Calculated properties

crystal & symmetry & theory & remark & mixing enthalpy with respect to Pmm2 CdTiAlGa and Pmm2 LiTiAlGa [meV atom⁻¹] \\
\hline
LiCdTi2Al2Ga2 & Fmm2 & r2SCAN-L & doubtful: it includes the strain energy of another functional's geometry & 3.672 \\